crystal; case; theory; remark; result
polar orthorhombic (Pca21) ZrO2 with Y on 12.5% of the cation sites, Ce on 6.25% of the cation sites and compensating vacancies on 3.12% of the O sites; stress-free, one quasi-random Zr26Y4Ce2O62 cell, lowest unconstrained path found for polarization reversal in 32 formula units; HSE06 on r2SCAN+rVV10 geometries; the polar phase is strongly distorted; calculated band gap (at the transition state) 3.57 eV
non-polar orthorhombic HfO2 (space group Pbcn) co-doped with 3.12 cat.% La and 3.12 cat.% Nb; fully relaxed, single Hf30LaNbO64 SQS; HSE06 on r2SCAN+rVV10 geometries; not checked against measurements; calculated band gap (counting any defect levels) 5.12 eV
wurtzite AlN with In on 33.3% of the cation sites; stress-free, one quasi-random Al32In16N48 cell; HSE06 on r2SCAN+rVV10 geometries; this method missed its lab check; calculated band gap (counting any defect levels) 3.23 eV
a parallel bilayer of boron phosphide on MoS2 in AbA Ca stacking; sites lettered from the bottom, anions in capitals, strained to a common lattice; HSE06 on r2SCAN+rVV10 geometries; not checked against measurements; calculated band gap 1.28 eV
polar orthorhombic (Pca21) Hf0.5Zr0.5O2; (001) film at +1% biaxial strain, one quasi-random Hf16Zr16O64 cell, uniform polarization reversal with oxygen crossing the cation planes, through Pbcm; HSE06 on r2SCAN+rVV10 geometries; -; calculated band gap (at the transition state) 5.60 eV
Pbcn Hf0.5Zr0.5O2 with Sn on 6.25% of the cation sublattice and 1.56% of the O sublattice vacant, uncompensated; fully relaxed, single Hf15Zr15Sn2O63 SQS; r2SCAN+rVV10; not checked against measurements; calculated band gap (counting any defect levels) 3.47 eV
polar orthorhombic (Pca21) ZrO2 with Te on 12.5% of the cation sites; stress-free, one quasi-random Zr28Te4O64 cell, uniform polarization reversal through the tetragonal structure; HSE06 on r2SCAN+rVV10 geometries; the tetragonal structure is distorted; calculated band gap (at the transition state) 4.14 eV
wurtzite GaN with Zn on 16.7% of the cation sites and Ti on 16.7% of the cation sites; stress-free, one quasi-random Ga32Zn8Ti8N48 cell, uniform polarization reversal through the layered hexagonal structure; HSE06 on r2SCAN+rVV10 geometries; -; calculated band gap (at the transition state) 1.94 eV
tetragonal (P42/nmc) Hf0.5Zr0.5O2 with La on 6.25% of the cation sites, Al on 6.25% of the cation sites and compensating vacancies on 3.12% of the O sites; stress-free, one quasi-random Hf14Zr14La2Al2O62 cell; DFT-LDA; "not checked against measurements; the tetragonal cell is distorted, and is tetragonal only on average"; calculated band gap (counting any defect levels) 3.93 eV
rutile (001) TiO2/HfO2 SL; 7 and 1 cation planes in turn, stress-free, space group Pmna; HSE06 on r2SCAN+rVV10 geometries; not checked against measurements; calculated band gap 3.53 eV
wurtzite GaN doped with 25% Sc on the cation sites; (0001) film, biaxial strain ε = +3%, one Ga36Sc12N48 quasirandom cell, lowest-lying unconstrained +P to −P path found, 48 f.u.; HSE06 on r2SCAN+rVV10 geometries; -; calculated band gap (at the transition state) 2.97 eV
layered hexagonal (held flat) GaN with Sc on 8.33% of the cation sites; clamped to the wurtzite phase's (0001) plane at -2% biaxial strain, one quasi-random Ga44Sc4N48 cell; r2SCAN meta-GGA; the same calculation in HSE06 missed its lab check; calculated band gap (counting any defect levels) 2.43 eV
wurtzite AlN doped with 33.3% Sc on the cation sites; (0001) film, biaxial strain ε = -1%, one Al32Sc16N48 quasirandom cell, lowest-lying unconstrained +P to −P path found, 48 f.u.; HSE06 on r2SCAN+rVV10 geometries; -; calculated band gap (at the transition state) 4.37 eV
rutile-type TiO2 with 1 Te substituted for Ti per 8 formula units; stress-free, space group Cm; DD-PBE0 on r2SCAN+rVV10 geometries; not checked against measurements; calculated band gap 1.70 eV
perovskite SrTiO3 with 1 Ca for Sr in 8 formula units; stress-free, space group P1; DD-PBE0 on r2SCAN+rVV10 geometries; not checked against measurements; calculated band gap 3.48 eV
polar orthorhombic (Pca21) Hf0.5Zr0.5O2 with Yb on 12.5% of the cation sites and compensating vacancies on 3.12% of the O sites; fully relaxed, single Hf14Zr14Yb4O62 SQS; r2SCAN+rVV10; "not checked against measurements; 4f levels left out"; calculated band gap (counting any defect levels) 4.20 eV
polar orthorhombic (Pca21) ZrO2 with Y on 6.25% of the cation sites and compensating vacancies on 1.56% of the O sites; stress-free, one quasi-random Zr30Y2O63 cell; HSE06 on r2SCAN+rVV10 geometries; not checked against measurements; calculated band gap (counting any defect levels) 4.83 eV
polar orthorhombic (Pca21) ZrO2 with Ca on 3.12% of the cation sites and compensating vacancies on 1.56% of the O sites; (111) film with εxx = εyy = -1% in the film plane, one Zr31CaO63 SQS supercell, all polar units switched together via the tetragonal phase; HSE06 on r2SCAN+rVV10 geometries; -; calculated band gap (at the transition state) 5.29 eV
CaTiO3 (perovskite, 8 f.u. cell, 6 Sn in place of Ti); stress-free P21 structure, one SQS configuration; HSE06 on r2SCAN+rVV10 geometries; not checked against measurements; calculated band gap 4.73 eV
wurtzite AlN doped with 50% In on the cation sites; zero stress, single Al24In24N48 SQS, lowest-energy unconstrained switching path found, 48 f.u. reversed; HSE06 on r2SCAN+rVV10 geometries; -; calculated band gap (at the transition state) 1.93 eV
the 180° domain wall on (010) in polar orthorhombic (Pca21) HfO2; with the tetragonal pattern reversed and the polar layers shifted by half a cell; HSE06 on r2SCAN+rVV10 geometries; not checked against measurements; "calculated band gap (of a single domain, on the supercell's k-mesh) 6.11 eV; calculated band gap (with the walls, on the supercell's k-mesh) 5.33 eV; valence band edge relative to a single domain's 0.53 eV; conduction band edge relative to a single domain's -0.25 eV"
charge-compensated Sc-doped tetragonal Hf0.5Zr0.5O2 (P42/nmc) with Sc on 6.25% of cation sites and vacancies on 1.56% of O sites; polar-phase (111) in-plane lattice, ε∥ = -2%, this phase in its lowest-energy epitaxial orientation, single quasirandom Hf15Zr15Sc2O63 supercell; DFT-LDA; "not checked against measurements; the tetragonal cell is distorted, and is tetragonal only on average"; calculated band gap (counting any defect levels) 4.06 eV
layered hexagonal (held flat) GaN with In on 50% of the cation sites; stress-free, one quasi-random Ga24In24N48 cell; HSE06 on r2SCAN+rVV10 geometries; this method missed its lab check; calculated band gap (counting any defect levels) 1.62 eV
P42/nmc tetragonal Hf0.5Zr0.5O2 containing 12.5% cerium on the metal sites; polar-phase (111) in-plane lattice, ε∥ = -2%, this phase in its lowest-energy epitaxial orientation, single quasirandom Hf14Zr14Ce4O64 supercell; HSE06 on r2SCAN+rVV10 geometries; "not checked against measurements; the tetragonal cell is distorted, and is tetragonal only on average"; calculated band gap (counting any defect levels) 4.04 eV